First-principles data

VGeS<sub>4</sub> (I4<sub>1</sub>md, #109); BEEF-vdW (remark: doubtful: the cell and its end members may not have kept one structure); energy of mixing from VS2 and GeS2 in the P42/mnm structure -19.52 meV/atom